Simulation summary

lacroixite (NaAlPO₄F) was studied in r²SCAN, where its shortest P–O bond length equals 1.54 Å, its shortest Al–F bond length equals 1.81 Å and its shortest Na–F bond length equals 2.16 Å.

Cd₂Mg₂Te₃Se in C2, #5 was studied in r²SCAN+rVV10, where its shortest Mg–Se bond length equals 2.57 Å, its shortest Cd–Se bond length equals 2.68 Å and its shortest Mg–Te bond length equals 2.77 Å.

scheelite-type HfSiO4 in I41/a was studied in r²SCAN, where its shortest Si–O bond length equals 1.65 Å and its shortest Hf–O bond length equals 2.13 Å.

Within r²SCAN+rVV10, VCuRb₂S₄ in Fddd, #70 is found to have a shortest V–S bond length of 2.17 Å, a shortest Cu–S bond length of 2.28 Å and a shortest Rb–S bond length of 3.34 Å.

nickel pyrovanadate in P2₁/c, #14 was studied in r²SCAN+U, where its shortest V–O bond length equals 1.64 Å and its shortest Ni–O bond length equals 2.00 Å.

Within r²SCAN+rVV10, PuBr3-type dysprosium chloride is found to have a shortest Dy–Cl bond length of 2.65 Å.

half-Heusler RuZrTe was studied in r²SCAN, where its shortest Ru–Te bond length equals 2.72 Å and its shortest Zr–Ru bond length equals 2.72 Å.

Within r²SCAN+rVV10, GeAsS in Pnna, #52 is found to have a shortest Ge–S bond length of 2.22 Å and a shortest Ge–As bond length of 2.44 Å.